DFT results

Ti3NbN4 [P4/mmm], neutral C interstitial, 32-atom cell by GGA-PBEsol → average DOS within approximately ±0.4 eV of the Fermi level 0.409 states/eV per atom
intermetallic BaCd₁₁ [I4₁/amd, tetragonal], Hg substitutional on Cd (Hg_Cd) (site 2 of 3), 1 in every 22 substituted by r²SCAN → cell length a 12.09 angstrom, c lattice constant 7.782 angstrom, mean dopant–neighbour distance over the 12 closest atoms 3.244 angstrom, per-atom volume change ΔV/V0 0.262 %